Relaxed structures from a DFT study of these cases, among others:
- the reaction AlI2* + F* + HI(g) → AlI3* + HF(g) at a top Al atom (originally bonded to 6 F) on α-AlF3(01-12) at its sixfold site
- the reaction AlI3* → Al vacancy + AlI3(g) at a top Al atom (originally bonded to 6 F) on α-AlF3(01-12) at its sixfold site
- the reaction Al* + 3 F* → Al vacancy + AlF3(g) at a top Al atom (originally bonded to 6 F) on α-AlF3(01-12) at its sixfold site
- the reaction Al* + 3 F* + 3 HI(g) → Al vacancy + AlI3(g) + 3 HF(g) at a top Al atom (originally bonded to 6 F) on α-AlF3(01-12) at its sixfold site
- the vacancy left by removing a top Al atom (originally bonded to 6 F) and 3 F on α-AlF3(01-12) at its sixfold site
- the etch reaction AlF3(s) + 3 HI(g) → AlI3(g) + 3 HF(g) of bulk AlF3 (R-3c)
- gaseous AlI3
- the reaction AlI2* + F* + SiI4(g) → AlI3* + SiFI3(g) at a top Al atom (originally bonded to 6 F) on α-AlF3(01-12) at its sixfold site

They can include metastable forms and reference structures, such as a clean host or a free molecule. Learned potentials proposed many of the starting structures, and made any amorphous part.

A slab (Al48F141I3), relaxed in r2SCAN+rVV10 with the first 56 atoms held:
192
Lattice="13.872 0 0 0.5614 13.8607 0 0 0 30" pbc="T T F"
F 6.68 0.451 6
F 13.616 0.451 6.001
F 3.353 3.916 6
F 10.285 3.914 6.001
F 6.958 7.379 6.001
F 13.898 7.383 6
F 3.633 10.847 6
F 10.57 10.849 6
F 1.965 0.369 7.363
F 8.901 0.369 7.363
F 3.991 1.794 7.396
F 10.927 1.794 7.397
F 5.574 3.834 7.363
F 12.509 3.834 7.362
F 0.663 5.26 7.395
F 7.6 5.259 7.396
F 2.246 7.3 7.363
F 9.181 7.299 7.362
F 4.272 8.725 7.396
F 11.207 8.725 7.395
F 5.854 10.765 7.363
F 12.791 10.765 7.363
F 0.944 12.19 7.396
F 7.88 12.19 7.396
Al 0.153 0.141 7.579
Al 7.089 0.141 7.579
Al 3.762 3.606 7.579
Al 10.697 3.606 7.58
Al 0.434 7.072 7.579
Al 7.37 7.071 7.579
Al 4.042 10.536 7.579
Al 10.978 10.537 7.579
Al 3.605 0.18 7.966
Al 10.541 0.18 7.967
Al 0.277 3.646 7.966
Al 7.214 3.645 7.967
Al 3.886 7.111 7.966
Al 10.822 7.111 7.965
Al 0.559 10.576 7.966
Al 7.494 10.576 7.966
F 6.93 1.913 8.076
F 13.866 1.913 8.076
F 2.002 3.298 8.083
F 8.938 3.297 8.086
F 3.603 5.378 8.076
F 10.539 5.378 8.075
F 5.611 6.763 8.085
F 12.546 6.763 8.082
F 7.211 8.843 8.075
F 14.147 8.843 8.077
F 2.283 10.227 8.084
F 9.219 10.228 8.083
F 3.883 12.308 8.076
F 10.819 12.308 8.077
F 5.891 13.693 8.084
F 12.827 13.693 8.084
F 4.147 3.338 9.419
F 11.073 3.352 9.427
F 0.808 6.811 9.416
F 7.743 6.802 9.42
F 4.413 10.272 9.419
F 11.337 10.255 9.439
F 1.111 13.749 9.441
F 8.016 13.74 9.426
F 3.322 0.603 9.626
F 10.26 0.584 9.625
F 6.904 4.072 9.614
F 13.824 4.059 9.607
F 3.565 7.537 9.614
F 10.508 7.519 9.623
F 7.179 11.019 9.605
F 14.109 10.991 9.613
F 2.133 4.072 10.83
F 5.484 0.612 10.949
F 12.423 0.607 10.872
F 7.606 2.018 10.892
F 9.067 4.069 10.906
F 4.269 5.488 10.885
F 11.194 5.467 10.935
F 5.725 7.534 10.878
F 12.657 7.532 10.886
F 0.948 8.945 10.879
F 7.867 8.949 10.854
F 2.403 10.992 10.875
F 9.343 10.988 10.921
F 4.56 12.418 10.89
F 11.514 12.381 10.86
F 0.68 2.013 10.955
Al 3.875 3.745 11.13
Al 0.542 7.215 11.129
Al 7.478 7.213 11.132
Al 4.149 10.678 11.132
Al 0.273 0.267 11.178
Al 7.244 0.272 11.155
Al 10.818 3.714 11.155
Al 11.1 10.677 11.17
Al 7.347 3.749 11.343
Al 0.418 3.762 11.323
Al 4.011 7.217 11.349
Al 0.685 10.672 11.345
Al 7.613 10.682 11.322
Al 10.721 0.247 11.401
Al 3.759 0.284 11.369
Al 10.947 7.205 11.364
F 3.493 2.047 11.622
F 10.429 2.031 11.6
F 5.591 3.428 11.602
F 12.544 3.421 11.611
F 7.091 5.515 11.606
F 14.018 5.526 11.572
F 2.258 6.889 11.612
F 9.191 6.897 11.617
F 3.759 8.979 11.614
F 10.704 8.97 11.649
F 5.858 10.349 11.581
F 12.815 10.324 11.62
F 7.37 12.441 11.616
F 14.323 12.421 11.604
F 2.567 13.817 11.641
F 9.504 13.783 11.581
F 7.063 0.73 12.935
F 10.518 4.097 12.932
F 3.56 4.202 12.869
F 7.176 7.681 12.869
F 14.099 7.669 12.87
F 3.848 11.148 12.873
F 10.835 11.159 12.939
F 13.828 0.627 12.954
F 0.871 3.616 13.015
F 7.927 10.38 13.028
F 11.648 13.846 13.046
F 4.181 0.018 13.095
F 7.711 3.482 13.061
F 11.312 6.892 13.094
F 4.394 6.952 13.071
F 1.067 10.402 13.071
F 12.634 4.123 14.325
F 2.201 0.638 14.444
F 5.7 4.131 14.392
F 0.966 5.649 14.435
F 7.846 5.615 14.383
F 2.385 7.614 14.421
F 11.567 9.004 14.371
F 4.546 9.087 14.423
F 5.992 11.059 14.417
F 12.909 11.104 14.421
F 1.16 12.544 14.417
F 8.233 12.526 14.369
F 4.291 2.154 14.457
Al 3.965 3.891 14.52
Al 7.565 7.345 14.518
Al 0.643 7.373 14.518
F 9.317 7.544 14.479
Al 4.25 10.82 14.52
Al 0.489 0.437 14.612
Al 7.382 0.393 14.601
Al 10.916 3.898 14.601
Al 11.197 10.694 14.584
F 0.249 2.167 14.805
Al 0.548 3.921 14.837
F 9.495 10.271 14.847
Al 7.752 10.766 14.842
Al 3.95 0.394 14.939
Al 7.448 3.882 14.882
Al 4.147 7.338 14.911
Al 11.102 7.311 14.927
Al 0.807 10.8 14.898
F 9.128 0.601 14.989
F 11.187 2.17 15.029
F 5.745 0.057 15.131
F 7.172 2.076 15.096
F 2.345 3.573 15.102
F 9.241 3.598 15.051
F 3.825 5.54 15.12
F 5.939 7.001 15.09
F 12.904 6.985 15.105
F 0.474 9.008 15.107
F 7.384 8.98 15.118
F 2.618 10.503 15.076
F 4.144 12.46 15.148
F 10.792 5.525 15.221
Al 10.578 0.819 16.109
F 0.183 4.22 16.433
F 7.554 11.205 16.436
F 3.664 0.795 16.527
F 7.16 4.293 16.469
F 3.862 7.75 16.496
F 10.848 7.81 16.495
F 0.559 11.121 16.51
I 10.85 12.055 16.802
I 13.192 0.39 16.943
I 9.611 1.956 18.088

A slab (Al48F141I3), relaxed in r2SCAN+rVV10 with the first 56 atoms held:
192
Lattice="13.872 0 0 0.5614 13.8607 0 0 0 30" pbc="T T F"
F 6.68 0.451 6
F 13.616 0.451 6.001
F 3.353 3.916 6
F 10.285 3.914 6.001
F 6.958 7.379 6.001
F 13.898 7.383 6
F 3.633 10.847 6
F 10.57 10.849 6
F 1.965 0.369 7.363
F 8.901 0.369 7.363
F 3.991 1.794 7.396
F 10.927 1.794 7.397
F 5.574 3.834 7.363
F 12.509 3.834 7.362
F 0.663 5.26 7.395
F 7.6 5.259 7.396
F 2.246 7.3 7.363
F 9.181 7.299 7.362
F 4.272 8.725 7.396
F 11.207 8.725 7.395
F 5.854 10.765 7.363
F 12.791 10.765 7.363
F 0.944 12.19 7.396
F 7.88 12.19 7.396
Al 0.153 0.141 7.579
Al 7.089 0.141 7.579
Al 3.762 3.606 7.579
Al 10.697 3.606 7.58
Al 0.434 7.072 7.579
Al 7.37 7.071 7.579
Al 4.042 10.536 7.579
Al 10.978 10.537 7.579
Al 3.605 0.18 7.966
Al 10.541 0.18 7.967
Al 0.277 3.646 7.966
Al 7.214 3.645 7.967
Al 3.886 7.111 7.966
Al 10.822 7.111 7.965
Al 0.559 10.576 7.966
Al 7.494 10.576 7.966
F 6.93 1.913 8.076
F 13.866 1.913 8.076
F 2.002 3.298 8.083
F 8.938 3.297 8.086
F 3.603 5.378 8.076
F 10.539 5.378 8.075
F 5.611 6.763 8.085
F 12.546 6.763 8.082
F 7.211 8.843 8.075
F 14.147 8.843 8.077
F 2.283 10.227 8.084
F 9.219 10.228 8.083
F 3.883 12.308 8.076
F 10.819 12.308 8.077
F 5.891 13.693 8.084
F 12.827 13.693 8.084
F 4.14 3.342 9.417
F 0.815 6.796 9.411
F 7.744 6.814 9.42
F 4.427 10.273 9.422
F 11.369 10.262 9.411
F 8.014 13.75 9.443
F 11.049 3.367 9.484
F 1.086 13.737 9.457
F 3.286 0.588 9.624
F 10.262 0.592 9.623
F 6.928 4.065 9.617
F 13.843 4.056 9.615
F 3.562 7.547 9.612
F 10.506 7.513 9.617
F 7.171 10.996 9.612
F 14.07 11.055 9.579
F 2.13 4.07 10.849
F 0.94 8.952 10.787
F 2.407 11 10.822
F 5.45 0.6 10.883
F 12.413 0.578 10.939
F 0.679 1.995 10.947
F 7.606 2.011 10.933
F 4.264 5.502 10.879
F 12.671 7.538 10.857
F 5.721 7.554 10.874
F 7.877 8.955 10.864
F 9.353 10.998 10.871
F 4.549 12.411 10.911
F 11.523 12.397 10.88
F 9.081 4.072 10.968
F 11.207 5.472 10.979
Al 3.878 3.751 11.131
Al 0.541 7.21 11.12
Al 7.479 7.216 11.136
Al 4.163 10.678 11.133
Al 11.098 10.667 11.115
Al 0.28 0.27 11.195
Al 7.203 0.276 11.194
Al 0.691 10.672 11.231
Al 10.823 3.726 11.282
Al 0.419 3.751 11.346
Al 4.015 7.224 11.349
Al 7.631 10.676 11.341
Al 3.752 0.292 11.367
Al 10.685 0.265 11.367
Al 7.354 3.756 11.355
Al 10.952 7.204 11.351
F 3.486 2.05 11.618
F 10.43 1.999 11.646
F 5.588 3.432 11.584
F 12.565 3.392 11.611
F 7.076 5.532 11.588
F 14.032 5.527 11.599
F 2.255 6.916 11.612
F 9.195 6.91 11.619
F 3.75 8.993 11.611
F 10.709 8.982 11.588
F 12.834 10.34 11.598
F 5.866 10.351 11.625
F 7.368 12.419 11.603
F 14.342 12.404 11.638
F 9.499 13.762 11.584
F 2.557 13.81 11.654
F 6.844 0.658 12.924
F 3.571 4.226 12.855
F 7.155 7.703 12.863
F 14.128 7.767 12.859
F 1.121 10.308 12.942
F 3.78 11.132 12.89
F 10.848 11.133 12.86
F 13.824 0.642 13.008
F 0.851 3.498 13.036
F 10.632 4.05 13.047
F 8.049 10.387 13.05
F 4.148 0.012 13.089
F 7.702 3.543 13.051
F 4.379 6.991 13.083
F 11.389 7.006 13.05
F 11.699 13.835 13.103
F 9.016 0.781 13.986
F 0.972 5.664 14.216
F 5.708 4.218 14.349
F 11.564 9.103 14.315
F 6.007 11.065 14.331
F 8.2 12.531 14.338
F 2.179 0.596 14.424
F 4.31 2.17 14.445
F 12.713 4.134 14.415
F 7.886 5.679 14.414
F 9.332 7.683 14.369
F 1.201 12.46 14.387
Al 4.001 3.917 14.504
Al 0.655 7.352 14.496
Al 7.596 7.395 14.509
F 2.38 7.645 14.469
F 4.495 9.127 14.463
Al 11.181 10.779 14.507
Al 4.283 10.852 14.522
Al 7.354 0.437 14.647
F 11.21 2.005 14.592
Al 0.891 10.734 14.603
Al 0.48 0.47 14.662
F 13.004 11.037 14.652
Al 10.516 0.413 14.847
Al 3.952 0.425 14.934
Al 7.474 3.91 14.876
Al 10.979 3.864 14.918
Al 0.581 3.958 14.859
Al 4.163 7.342 14.94
Al 11.09 7.359 14.867
Al 7.773 10.834 14.87
F 7.043 2.148 14.984
F 9.21 3.539 15.013
F 2.385 3.569 15.035
F 10.714 5.648 15.008
F 11.032 12.452 15
F 5.691 0.053 15.145
F 0.31 2.166 15.067
F 3.825 5.567 15.128
F 5.955 7.076 15.088
F 12.93 7.071 15.1
F 7.436 9.039 15.113
F 9.582 10.464 15.104
F 0.542 9.081 15.155
F 2.568 10.554 15.154
F 4.14 12.453 15.169
F 0.523 4.562 16.405
F 10.855 7.926 16.416
F 7.429 11.24 16.444
F 3.568 0.8 16.509
F 7.126 4.326 16.45
F 3.87 7.779 16.518
I 13.381 13.764 16.639
I 8.852 0.411 16.968
I 11.355 3.639 17.453

A slab (Al48F141I3), relaxed in r2SCAN+rVV10 with the first 56 atoms held:
192
Lattice="13.872 0 0 0.5614 13.8607 0 0 0 30" pbc="T T F"
F 6.68 0.451 6
F 13.616 0.451 6.001
F 3.353 3.916 6
F 10.285 3.914 6.001
F 6.958 7.379 6.001
F 13.898 7.383 6
F 3.633 10.847 6
F 10.57 10.849 6
F 1.965 0.369 7.363
F 8.901 0.369 7.363
F 3.991 1.794 7.396
F 10.927 1.794 7.397
F 5.574 3.834 7.363
F 12.509 3.834 7.362
F 0.663 5.26 7.395
F 7.6 5.259 7.396
F 2.246 7.3 7.363
F 9.181 7.299 7.362
F 4.272 8.725 7.396
F 11.207 8.725 7.395
F 5.854 10.765 7.363
F 12.791 10.765 7.363
F 0.944 12.19 7.396
F 7.88 12.19 7.396
Al 0.153 0.141 7.579
Al 7.089 0.141 7.579
Al 3.762 3.606 7.579
Al 10.697 3.606 7.58
Al 0.434 7.072 7.579
Al 7.37 7.071 7.579
Al 4.042 10.536 7.579
Al 10.978 10.537 7.579
Al 3.605 0.18 7.966
Al 10.541 0.18 7.967
Al 0.277 3.646 7.966
Al 7.214 3.645 7.967
Al 3.886 7.111 7.966
Al 10.822 7.111 7.965
Al 0.559 10.576 7.966
Al 7.494 10.576 7.966
F 6.93 1.913 8.076
F 13.866 1.913 8.076
F 2.002 3.298 8.083
F 8.938 3.297 8.086
F 3.603 5.378 8.076
F 10.539 5.378 8.075
F 5.611 6.763 8.085
F 12.546 6.763 8.082
F 7.211 8.843 8.075
F 14.147 8.843 8.077
F 2.283 10.227 8.084
F 9.219 10.228 8.083
F 3.883 12.308 8.076
F 10.819 12.308 8.077
F 5.891 13.693 8.084
F 12.827 13.693 8.084
F 4.143 3.348 9.424
F 11.068 3.368 9.441
F 0.806 6.8 9.419
F 7.741 6.808 9.425
F 11.342 10.235 9.437
F 4.429 10.269 9.416
F 7.996 13.748 9.43
F 1.104 13.746 9.453
F 3.328 0.602 9.625
F 10.267 0.595 9.614
F 6.913 4.074 9.617
F 13.834 4.063 9.613
F 3.56 7.539 9.616
F 10.518 7.503 9.632
F 7.183 11.004 9.612
F 14.067 11.04 9.58
F 2.13 4.083 10.84
F 0.943 8.946 10.809
F 2.412 10.997 10.802
F 11.519 12.361 10.802
F 12.436 0.592 10.891
F 7.598 2.026 10.899
F 9.071 4.076 10.937
F 4.259 5.501 10.902
F 5.718 7.545 10.89
F 12.661 7.527 10.905
F 7.864 8.948 10.86
F 9.352 10.98 10.936
F 4.569 12.415 10.908
F 5.47 0.615 10.962
F 0.685 2.011 10.971
F 11.194 5.464 10.989
Al 3.872 3.75 11.138
Al 0.54 7.214 11.127
Al 7.476 7.216 11.139
Al 4.159 10.684 11.124
Al 0.28 0.266 11.207
Al 7.233 0.276 11.175
Al 10.816 3.702 11.187
Al 0.692 10.675 11.234
Al 11.109 10.676 11.167
Al 0.419 3.758 11.334
Al 7.619 10.681 11.339
Al 10.706 0.231 11.371
Al 3.754 0.292 11.376
Al 7.346 3.751 11.356
Al 4.008 7.227 11.354
Al 10.945 7.204 11.382
F 9.49 13.767 11.538
F 10.432 2.016 11.592
F 3.482 2.055 11.623
F 5.584 3.44 11.607
F 12.551 3.416 11.612
F 7.084 5.524 11.602
F 14.027 5.535 11.603
F 2.249 6.916 11.626
F 9.191 6.907 11.635
F 3.745 8.994 11.611
F 5.853 10.349 11.605
F 12.848 10.319 11.61
F 7.358 12.432 11.612
F 14.348 12.392 11.627
F 2.576 13.793 11.613
F 10.722 8.971 11.651
F 7.041 0.734 12.931
F 3.551 4.218 12.877
F 7.167 7.682 12.88
F 14.112 7.755 12.884
F 1.195 10.343 12.94
F 3.789 11.14 12.885
F 10.891 11.15 12.945
F 0.053 0.565 12.994
F 0.873 3.595 13.028
F 10.541 4.041 12.983
F 7.958 10.347 13.036
F 11.615 13.751 12.973
F 4.112 0.021 13.113
F 7.698 3.52 13.075
F 11.327 6.929 13.123
F 4.368 6.993 13.091
F 12.651 4.231 14.268
F 8.106 12.505 14.297
F 5.675 4.162 14.439
F 7.844 5.639 14.418
F 0.963 5.689 14.388
F 11.552 9.058 14.404
F 5.976 11.043 14.381
F 13.023 11.043 14.362
F 2.107 0.58 14.514
F 4.217 2.169 14.462
Al 3.945 3.909 14.533
Al 0.639 7.396 14.525
Al 7.566 7.366 14.533
F 9.321 7.581 14.485
F 2.359 7.681 14.456
F 4.483 9.116 14.472
Al 4.255 10.846 14.524
Al 7.371 0.407 14.625
Al 0.87 10.749 14.59
Al 11.215 10.763 14.616
Al 0.352 0.461 14.75
Al 10.943 3.929 14.676
F 1.099 12.476 14.718
Al 0.52 3.955 14.827
Al 7.75 10.815 14.846
F 0.177 2.206 14.884
Al 7.458 3.872 14.909
Al 4.14 7.348 14.936
Al 11.088 7.355 14.948
F 9.519 10.426 14.932
F 12.438 0.252 15.024
Al 3.897 0.414 14.956
F 5.691 0.087 15.116
F 8.976 0.521 15.1
F 7.077 2.122 15.075
F 2.313 3.616 15.117
F 9.262 3.583 15.068
F 3.791 5.572 15.122
F 5.926 7.049 15.107
F 12.923 7.077 15.147
F 7.412 9.009 15.125
F 2.556 10.539 15.13
F 0.505 9.111 15.179
F 4.122 12.447 15.185
F 10.802 5.573 15.251
F 11.423 2.436 15.479
F 14.016 4.336 16.407
F 7.503 11.234 16.439
Al 11.638 0.885 16.5
F 7.196 4.323 16.492
F 3.825 7.757 16.52
F 10.852 7.851 16.519
F 3.642 0.792 16.557
I 11.343 12.021 16.867
I 0.226 0.57 17.524
I 10.146 1.691 18.33
